Calculated properties

Q: What does PBEsol on HSE06 geometries give for an O_As center in gallium monoarsenide (GaAs) (charge 0, spin 1/2, about C3v symmetry, nucleus: As with 4 Ga at 2.45 to 2.48 Å, 8.33 Å from the atom with the most spin, mean of 6 alike) (remark: this charge is never the stable one; the isotropic part lacks core polarization; in a test radical the isotropic part was over 25% off the all-electron value)?
A: The ⁷⁵As isotropic hfcc is 12.6 MHz and the axial component T of the As-75 hyperfine tensor (A∥ = a_iso + 2T) is 0.98 MHz.